First-principles data

The (100) surface of Sc5Ge2Te2 in Cmce was studied in r2SCAN+rVV10, where its surface energy σ equals 0.61 J/m2.
Within r2SCAN, the (031) surface of LaPO4 in P21/c is found to have a surface energy σ of 0.73 J/m2.
Within PBEsol, the (111) facet of Zr2N in No. 136 is found to have a surface energy σ of 2.16 J/m2.
The (001) facet of Dion–Jacobson RbSr2Nb3O10 was studied in r2SCAN (remark: may be polar), where its surface energy σ equals 1.25 J/m2.
Within r2SCAN, the (10-1) facet of Ba15PbO4F24 in No. 8 is found to have a surface energy σ of 0.41 J/m2.
The (310) facet of Fe4Ni5 in No. 123 was studied in r2SCAN, where its surface energy σ equals 2.72 J/m2.
Within r2SCAN+D4, the (201) surface of GeNbTe6 in C2/m is found to have a surface energy σ of 0.21 J/m2.
The (116) surface of Mg2ZrCu in I4/mmm was studied in r2SCAN, where its surface energy σ equals 1.46 J/m2.
Within r2SCAN+rVV10, the (100) surface of SmSb3Se6 in P21/m is found to have a surface energy σ of 0.28 J/m2.
Within r2SCAN, the (100) facet of Y2SiS in No. 141 is found to have a surface energy σ of 0.80 J/m2.
The (100) surface of ε1-Cu3Ge in Pmmn was studied in r2SCAN, where its surface energy σ equals 1.08 J/m2.
Within r2SCAN, the (010) facet of Li2Ag4In3 in No. 12 is found to have a surface energy σ of 0.66 J/m2.
The (105) facet of LaTh2As3 in No. 71 was studied in r2SCAN+rVV10, where its surface energy σ equals 1.19 J/m2.
The (010) facet of C3S2 in No. 64 was studied in r2SCAN+rVV10, where its surface energy σ equals 0.13 J/m2.
Within r2SCAN, the (11-2) facet of ScZr5N4 in No. 12 is found to have a surface energy σ of 1.56 J/m2.
Within r2SCAN, the (10-10) facet of YCu18Sc17O36 in No. 164 is found to have a surface energy σ of 0.91 J/m2.
Within r2SCAN, the (101) facet of orthorhombic CaNbO3 is found to have a surface energy σ of 1.35 J/m2.
Within r2SCAN, the (101) facet of FeNi3Be2 in No. 123 is found to have a surface energy σ of 2.67 J/m2.
Within r2SCAN, the (104) surface of TmNi2Ge2 in I4/mmm (no spin) is found to have a surface energy σ of 1.32 J/m2.
The (110) facet of La3As4 in No. 220 was studied in r2SCAN (remark: perhaps lowered by a distortion), where its surface energy σ equals 0.49 J/m2.
The (010) facet of ordered MgSn0.5Ge0.5N2 in No. 31 was studied in r2SCAN+rVV10, where its surface energy σ equals 1.52 J/m2.
The (201) facet of pyrite-type MgF2 was studied in r2SCAN, where its surface energy σ equals 0.85 J/m2.
Within r2SCAN+rVV10, the (101) facet of La2Ni7Al3 in No. 10 (no spin) is found to have a surface energy σ of 1.72 J/m2.
The (001) facet of W2Al3Ge in No. 1 was studied in r2SCAN, where its surface energy σ equals 1.90 J/m2.
Within r2SCAN, the (20-21) facet of Mn6Si2B in No. 189 is found to have a surface energy σ of 1.95 J/m2.
The (201) facet of KMg2Au3 in No. 63 was studied in r2SCAN, where its surface energy σ equals 0.65 J/m2.
Within r2SCAN+rVV10, the (101) facet of FeIn3Al8Sb12 in No. 1 is found to have a surface energy σ of 0.70 J/m2.
The (10-17) facet of ordered NaI0.5Cl0.5 in No. 166 was studied in r2SCAN+rVV10, where its surface energy σ equals 0.29 J/m2.
Within r2SCAN, the (011) facet of Sc5Zr5Ga6 in No. 38 is found to have a surface energy σ of 1.51 J/m2.
Within r2SCAN, the (131) facet of NbMoB in No. 63 is found to have a surface energy σ of 3.21 J/m2.
The (011) surface of C3H3O3N7 in P-1 was studied in r2SCAN+rVV10, where its surface energy σ equals 0.15 J/m2.
The (111) facet of Tl2SiS3 in No. 2 was studied in r2SCAN+rVV10, where its surface energy σ equals 0.27 J/m2.